Calculated properties

r²SCAN with HSE06's shift gives a-Ge–Sb–Te–Se (15 at.% Ge, 45 at.% Sb, 27 at.% Te and 13 at.% Se) (remark: a learned potential made the glass) a refractive index n at λ = 1550 nm of 5.066.
r²SCAN with HSE06's shift gives a-Ge–As–S (19 at.% Ge, 49 at.% As and 32 at.% S) (remark: a learned potential made the glass; this method failed a lab check: Tauc gap, between like materials) a calculated E_g (Tauc) of 1.15 eV.
r²SCAN+rVV10 gives a-Ge–As–Te–Se (22 at.% Ge, 23 at.% As, 42 at.% Te and 13 at.% Se) (remark: a learned potential made the glass) a ρ of 5.096 g/cm^3, an elastic modulus of 20.7 GPa, a mean coordination of 2.69, a mean bond distance of 2.576 Å and a formation energy of 0.0284 eV atom⁻¹.
r²SCAN+rVV10 predicts that a-Ge–Sb–Te–Se (30 at.% Ge, 38 at.% Sb, 21 at.% Te and 11 at.% Se) (remark: a learned potential made the glass) has a ρ of 5.659 g/cm^3, an elastic modulus of 31.2 GPa, a mean coordination of 3.10, a mean bond distance of 2.708 Å and a formation energy of 0.0531 eV atom⁻¹.
r²SCAN gives amorphous Zr56Al44 oxynitride with 44% N (remark: a learned potential made the glass) a static relative permittivity ε_r of 23.1.
r²SCAN with HSE06's shift gives a-Ge–As–Te (17 at.% Ge, 8 at.% As and 75 at.% Te) (remark: a learned potential made the glass; this method failed a lab check: Tauc gap, between like materials) a calculated E_g (Tauc) of 0.666 eV.
r²SCAN with HSE06's shift predicts that amorphous Ge49Se27Te24 (remark: a learned potential made the glass) has a refractive index n at λ = 1550 nm of 4.164.
r²SCAN+rVV10 predicts that a-Ge–Si–Se (21 at.% Ge, 42 at.% Si and 37 at.% Se) (remark: a learned potential made the glass) has a ρ of 3.717 g/cm^3, an elastic modulus of 46.6 GPa, a mean coordination of 3.25, a mean bond distance of 2.373 Å and a formation energy of -0.0946 eV atom⁻¹.
r²SCAN gives a-InSnGaZnOx (In:Sn:Ga:Zn = 40:24:23:13) (remark: a learned potential made the glass) a static relative permittivity ε_r of 15.1.
r²SCAN+rVV10 gives a-SnZrInGaOx (Sn:Zr:In:Ga = 57:24:11:8) (remark: a learned potential made the glass) a ρ of 6.281 g/cm^3, an elastic modulus of 123 GPa, an avg. CN of cations of 5.97, a mean bond distance of 2.089 Å and a formation energy of -2.22 eV atom⁻¹.
r²SCAN+rVV10 predicts that a-Ge–Te–Se (34 at.% Ge, 36 at.% Te and 30 at.% Se) (remark: a learned potential made the glass) has a ρ of 4.931 g/cm^3, an elastic modulus of 20.0 GPa, a mean coordination of 2.69, a mean bond distance of 2.535 Å and a formation energy of -0.0610 eV atom⁻¹.
r²SCAN predicts that amorphous Zn73Hf20Ga7 oxide (remark: a learned potential made the glass) has a static relative permittivity ε_r of 14.4.
r²SCAN with HSE06's shift predicts that amorphous Ge21P15Te35Se29 (remark: a learned potential made the glass; this method failed a lab check: Tauc gap, between like materials) has a calculated E_g (Tauc) of 0.822 eV.
r²SCAN with HSE06's shift predicts that a-HfMgAlOx (Hf:Mg:Al = 51:34:15) (remark: a learned potential made the glass) has a calculated E_g (Tauc) of 5.71 eV and a refractive index n at λ = 633 nm of 1.924.
r²SCAN+rVV10 predicts that amorphous Si48H29N23 at 2.464 g/cm³ (remark: a learned potential made the glass) has an elastic modulus of 120 GPa, a mean coordination of 3.68, a mean bond distance of 1.983 Å, a formation energy of -0.302 eV atom⁻¹ and a P of 5.8 GPa.
r²SCAN with HSE06's shift gives a-Si:H (28 at.% H, 2.260 g/cc) (remark: a learned potential made the glass; this method failed a lab check: refractive index) a refractive index n at λ = 633 nm of 3.943.